DFT results

* interstitial O in amorphous Ga-Zn oxide (Ga:Zn = 1:2), at a site where it rests at charge 0 as a peroxide ion, with O bonded to Ga at 1.90 Å, Zn at 2.08 Å, and O bonded to Zn at 1.92 Å, Zn at 1.98 Å: HSE06 (remark: a learned potential made the glass; not checked against measurements, and a related check on crystals missed; one site in one model) transition level above valence band (0/-2) 1.51 eV
* Co on S's site in free-standing monolayer 2H-WS2: HSE06 (remark: such values missed their lab check) transition level above valence band (+1/0) 0.74 eV, transition level below conduction band (+1/0) 1.62 eV, transition level relative to the vacuum level (+1/0) -5.37 eV, transition level above valence band (0/-1) 2.08 eV, transition level below conduction band (0/-1) 0.28 eV, transition level relative to the vacuum level (0/-1) -4.03 eV
* ordered In₀.₁₂₅Al₀.₈₇₅N [Cm, No. 8], Nb at the In position (NbIn), chemically ordered alloy: r2SCAN with HSE06 band edges (remark: less sure for a partly filled d or f shell; the host's gap may be too narrow) transition level above valence band (+2/+1) 2.94 eV, transition level below conduction band (+2/+1) 1.59 eV, transition level above valence band (+1/0) 3.67 eV, transition level below conduction band (+1/0) 0.86 eV
* polar orthorhombic HfO₂ [Pca2₁, No. 29], Ta at the Hf position (TaHf), net spin moment: 1 μB for charge -2, 0 μB for charge -3, metastable defect configuration for charge -3: HSE06 (remark: one charge is never the lowest (negative U)) transition level above valence band (-2/-3) 5.31 eV, transition level below conduction band (-2/-3) 0.78 eV
* an extra Zn atom in amorphous Si3N4, mean over cells' lowest sites: PBEsol on r2SCAN geometries (remark: not checked against measurements; a learned potential made the glass; the guest binds to a flaw of the glass in some cells; a charge between them is left out, as it didn't stay on the guest) transition level above valence band (+2/0) 1.15 eV
* alpha-SnO, Gd at the Sn position (GdSn): DD-RSH-CAM + a hydrogenic model with r2SCAN's band mass (remark: an unsure finite-size correction; the host's gap may be too wide; this method missed its lab check; 4f levels left out) transition level above valence band (+1/0) 0.49 eV, transition level below conduction band (+1/0) 0.01 eV
* ordered Hf₀.₅Zr₀.₅O₂ [P2₁, No. 4], Ge at the Hf position (GeHf), chemically ordered alloy: r2SCAN with HSE06 band edges + a polaron self-interaction correction (remark: a charge may not be stable; the host's gap may be too narrow; the carriers probably lie mostly on the host's atoms) transition level above valence band (+1/0) 0.88 eV, transition level below conduction band (+1/0) 4.83 eV
* zinc-blende Ge₀.₅Si₀.₅, Pt at the Ge position (PtGe): HSE06 (remark: spin-orbit coupling matters here, and is left out; less sure for a partly filled d or f shell; a charge may not be stable) transition level above valence band (-1/-2) 1.02 eV, transition level below conduction band (-1/-2) 0.07 eV
* ordered ZnSe₀.₂₅S₀.₇₅ [P4̄3m, No. 215], Sb at the Se position (SbSe), chemically ordered alloy: HSE06 (remark: a charge may not be stable; an unsure finite-size correction; the host's gap may be too narrow; not checked against measurements) transition level above valence band (+5/+1) 0.15 eV, transition level below conduction band (+5/+1) 2.89 eV
* Sn on Si's site in free-standing monolayer MoSi2N4: HSE06 (remark: an unsure charge correction; such values missed their lab check) transition level above valence band (-1/-2) 1.75 eV, transition level below conduction band (-1/-2) 0.53 eV, transition level relative to the vacuum level (-1/-2) -4.05 eV
* 3C-SiC [F-43m], Gd on C's site: HSE06 (remark: a less sure level; not checked against measurements; 4f levels left out) transition level above valence band (+3/+2) 1.12 eV, transition level below conduction band (+3/+2) 1.11 eV
* 2H-MoSe₂, C at the Mo position (CMo): HSE06 (remark: a charge may not be stable) transition level above valence band (+1/0) 0.16 eV, transition level below conduction band (+1/0) 1.25 eV, transition level above valence band (0/-1) 0.36 eV, transition level below conduction band (0/-1) 1.06 eV, transition level above valence band (-1/-2) 1.17 eV, transition level below conduction band (-1/-2) 0.24 eV
* Si, monovacancy (VSi), lowest-energy structure taken separately for each charge: r2SCAN (remark: the spin is unsure) transition level above valence band (+1/0) 0.03 eV, pressure coefficient of the transition level's height above the valence band (+1/0) -77 meV/GPa, pressure coefficient of the transition level's depth below the conduction band (+1/0) 60 meV/GPa
* a vacancy of Se in free-standing monolayer SnSe (puckered): rev-vdW-DF2 (remark: an unsure charge correction; its spin or shape changed in this method; such values missed their lab check) transition level above valence band (+2/+1) 0.07 eV, transition level below conduction band (+2/+1) 0.95 eV, transition level relative to the vacuum level (+2/+1) -4.47 eV
* ordered Ge₀.₂₅Si₀.₇₅ [P4̄m2, No. 115], Pd at the Ge position (PdGe), chemically ordered alloy: G₀W₀@r2SCAN + r2SCAN relaxation energies (remark: less sure for a partly filled d or f shell; not converged with the cell's size; not checked against measurements) transition level above valence band (+1/0) 0.26 eV
* SH on Se's site in free-standing monolayer 1T-PtSe2: HSE06 (remark: such values missed their lab check) transition level above valence band (+1/0) 0.97 eV, transition level below conduction band (+1/0) 1.01 eV, transition level relative to the vacuum level (+1/0) -5.16 eV, transition level above valence band (0/-1) 1.57 eV, transition level below conduction band (0/-1) 0.41 eV, transition level relative to the vacuum level (0/-1) -4.57 eV
* GeAsSe [Pnna, No. 52], B interstitial (Bᵢ): DD-RSH-CAM (remark: a lower state may be missing; the guest may have taken a host atom's site; this method missed its lab check) transition level above valence band (+1/-1) 1.63 eV, transition level below conduction band (+1/-1) 0.85 eV
* InN, Cr interstitial (Crᵢ): DD-RSH-CAM (remark: an unsure finite-size correction; a lower state may be missing; less sure for a partly filled d or f shell; this method missed its lab check) transition level above valence band (+3/+2) 0.66 eV, transition level below conduction band (+3/+2) 0.02 eV
* trigonal Te, N substitutional (NTe): HSE06 (remark: an unsure finite-size correction; spin-orbit coupling matters here, and is left out; may be too deep; this method missed its lab check) transition level above valence band (0/-1) 0.10 eV, transition level below conduction band (0/-1) 0.62 eV
* Si2CN4 [Aea2], interstitial F: DD-RSH-CAM (remark: a lower state may be missing; the guest may have taken a host atom's site; the carriers may be the host's own; a charge may not be stable; this method missed its lab check) transition level above valence band (+1/0) 0.19 eV, transition level below conduction band (+1/0) 7.28 eV
* O at an interstitial site in low-density amorphous InGaZnO₄, ρ = 4.75 g cm⁻³, local structure when q = 0: peroxide unit, one O bound to Zn/In at 2.01/2.25 Å, the other to Ga/In at 1.90/2.27 Å: r2SCAN (remark: a learned potential made the glass; not checked against measurements, and a related check on crystals missed; one site in one model) transition level above valence band (0/-2) 0.62 eV
* Se adatom on a freestanding 2H-MoS₂ monolayer: rev-vdW-DF2 (remark: such values missed their lab check) transition level above valence band (+1/0) -0.28 eV, transition level below conduction band (+1/0) 2.01 eV, transition level relative to the vacuum level (+1/0) -6.44 eV
* substitutional vanadium at the Hf site in free-standing monolayer 1T-HfS₂: dielectric-dependent range-separated hybrid r2SCAN (remark: such values missed their lab check) transition level above valence band (+2/0) 0.34 eV, transition level below conduction band (+2/0) 2.71 eV, transition level relative to the vacuum level (+2/0) -7.15 eV
* interstitial oxygen in amorphous indium gallium zinc oxide (In:Ga:Zn = 1:1:4), at a site where it rests at charge 0 as a peroxide ion, with O bonded to Ga at 1.87 Å, Zn at 2.01 Å, and O bonded to In at 2.10 Å, Ga at 2.16 Å: r2SCAN (remark: a learned potential made the glass; not checked against measurements, and a related check on crystals missed; one site in one model; includes a lasting rearrangement of the glass; the holes would rather be in the valence band) transition level above valence band (0/-2) -0.16 eV